PbHg<sub>2</sub>ZnTe<sub>4</sub> in R3m by DFT (LDA) => average volume per atom 35 Å³ per atom
ordered MoTe<sub>1.75</sub>Se<sub>0.25</sub> in Cm, biaxially strained by -1.2% in the (100) plane by r²SCAN+rVV10 (remark: doubtful) => m<sub>h</sub>* (harmonic average over directions) 0.801 m_e
C<sub>4</sub>H<sub>6</sub>As<sub>10</sub> in P2<sub>1</sub>/c by r²SCAN+D3(BJ) => ΔE<sub>f</sub> 0.5 eV/atom
Bi<sub>2</sub>InO<sub>4</sub>F in C2/m, biaxially strained by -1.6% in the (001) plane by DFT-PBEsol => E<sub>onset</sub> (α = 10 μm⁻¹) 3.368 eV, R at 589 nm 21.31 %, refractive index n (λ = 589 nm) 2.715, k at 589 nm 0.001, refractive index n (λ = 193 nm) 2.145, k at 193 nm 1.749
MnCoFe2 in P4/mmm, +1.5% uniaxial strain along [001] by PBEsol+DMFT => calculated VBM–CBM gap 0.0 eV
In<sub>2</sub>Al<sub>6</sub>AsPSb<sub>6</sub> in Cm by DFT-HSE06 => unit-cell parameter a 14.97 Å, lattice constant b 8.626 Å, c lattice constant 8.668 Å, crystal density 4.454 g/cm3, average nearest-neighbour interatomic distance 2.572 Å, interaxial angle β in the conventional cell 125.1 °
PtNi<sub>6</sub>Cu in P4/mmm by r²SCAN+rVV10 => total magnetic moment per atom 0.6 μB per atom
RaN<sub>2</sub> in C2/c, biaxially strained by +0.75% in the (010) plane by PET-MAD-S 1.6 (machine-learned potential) => E<sub>strain</sub> 0.335 meV/atom, mean in-plane stress σ<sub>∥</sub> (positive = tensile) 0.357 GPa
1T-NbSe<sub>2</sub>, shear strain of +4.5% between the [0001] and [11-20] directions by rev-vdW-DF2 => density of states N(E) averaged over approximately E<sub>F</sub> ± 0.2 eV 0.581 states/eV per atom, mean carrier speed at the Fermi energy 4.799 10⁵ m/s, E<sub>strain</sub> 2.709 meV/atom, τ 0.882 GPa
MgZr<sub>2</sub>Mo in P4/mmm, +2.25% axial strain in the [001] direction by DFT (LDA) => density of states N(E) averaged over approximately E<sub>F</sub> ± 0.2 eV 1.029 states/eV per atom, mean carrier speed at the Fermi energy 2.966 10⁵ m/s
Au<sub>2</sub>RuBr<sub>6</sub> in R-3 by r²SCAN+rVV10 => crystal density 7.059 g/cm3, average nearest-neighbour interatomic distance 2.557 Å, unit-cell parameter a 6.837 Å, c lattice constant 16.99 Å, average Au-site bond length (6 nearest neighbors) 2.787 Å
Sn2Zr2Se7Te in Pm by rev-vdW-DF2 => average volume per atom 27 Å³ per atom
NiPd<sub>3</sub>Te<sub>6</sub> in R3m by DFT (LDA) (remark: doubtful: it includes the strain energy of another functional's geometry) => ΔE<sub>f</sub> -0.2 eV/atom
Al<sub>4</sub>B<sub>2</sub>P<sub>5</sub>Sb in P3m1 by DFT-r2SCAN => crystal density 3.013 g/cm3, average nearest-neighbour interatomic distance 2.210 Å, unit-cell parameter a 3.709 Å, c lattice constant 18.79 Å, avg. 1NN shell distance (Al site) 2.364 Å
YSF in P4/nmm, fixed NdSF cell by DFT-HSE06 => E<sub>onset</sub> (α = 10 μm⁻¹) 4.214 eV, R at 589 nm 18.07 %, refractive index n (λ = 589 nm) 2.479, k at 589 nm 0.000, refractive index n (λ = 193 nm) 3.141, k at 193 nm 2.028
TaNbCN in Cm by MS-PBEl => density of states N(E) averaged over approximately E<sub>F</sub> ± 0.4 eV 0.301 states/eV per atom
HfZr2PtSe8 in C2/m by r²SCAN+D3(BJ) => m<sub>e</sub>* 0.75 m_e
Ta4Nb5 in I4/mmm by DFT-PBEsol => lowest Γ-point phonon frequency excluding acoustic modes (imaginary reported as negative) 93.39 1/cm
K<sub>2</sub>CdGeTe<sub>4</sub> in I-42m by DFT-r2SCAN => average volume per atom 34 Å³ per atom
cubic perovskite LaAlO<sub>3</sub> by RS-DDH (remark: doubtful: the result may have an error that comes from the set-up or the analysis) => median optical transition energy E<sub>med</sub> 11.02 eV
SrBi4O6Br2 in I4/mmm by SevenNet-0 (machine-learned potential) (remark: doubtful: it includes the strain energy of another functional's geometry) => ΔE<sub>f</sub> -1.5 eV/atom
LuTi<sub>3</sub>N<sub>4</sub> in P6<sub>3</sub>/mmc by DFT-PBEsol => ΔE<sub>f</sub> -1.9 eV/atom
OsN<sub>3</sub>O<sub>3</sub>Br in P6<sub>3</sub>mc by HISS => calculated minimum direct energy gap 2.461 eV
Cr<sub>2</sub>O<sub>3</sub> in Immm, parallel spins by PBEsol+U => calculated VBM–CBM gap 0.8 eV [experiment: Cr2O3 (eskolaite, R-3c): band gap = 3.5 eV]